DFT results

Within r2SCAN, O-vacancy defect in low-density a-InGaZnO4 (4.75 g cm⁻³) (site average, O bonded to 2×In + 1×Ga) (remark: a learned potential made the glass; not checked against measurements) is found to have a ΔE vs the average O site for the +2 charge state of 0.09 eV.